Computed values

1. RuAs3 (P-1): r2SCAN formation energy -0.31 eV per atom